cubic BAs in F-43m, Co on B's site, charge -1, 3 unpaired electrons
functional: DFT-r2SCAN
Co self-force constant (same in all directions): 18.4 eV/Å²